Simulation summary

[r²SCAN] monoclinic C₅H₁₂ClN [No. 14]: r2SCAN band gap before spin-orbit correction = 3.81 eV
[r²SCAN] monoclinic SrCaGe₂O₆ [No. 15]: r2SCAN band gap before spin-orbit correction = 3.61 eV
[r²SCAN] C17H18Br2N2O [C2/c]: r2SCAN band gap before spin-orbit correction = 2.18 eV
[r²SCAN] BaMgZn2Br8 [P-3]: r2SCAN band gap before spin-orbit correction = 4.30 eV